Simulation summary

gas-phase reaction Al(N(CH3)2)2(acac) → Al(CH3C(O)CHC(CH2)O)(N(CH3)2) + HN(CH3)2, acac: acetylacetonate by CCSD(T)//PBE0-D3(BJ) (remark: the same calculation in ωB97M-V missed its lab check on main-group barriers; the saddle lies below the separated products) => ΔH‡(298 K), single step 122.3 kJ/mol